Within r2SCAN+rVV10, the Cu2RhTi(112) surface (I4/mmm) is found to have a vacuum work function of 4.85 eV.
the Ga2Ca4N(101) surface (I41/amd) was studied in r2SCAN, where its vacuum work function equals 2.46 eV.